Simulation summary

KCrOF2 (P4/mmm) by GGA-PBE → ΔE<sub>f</sub> -2.31 eV/atom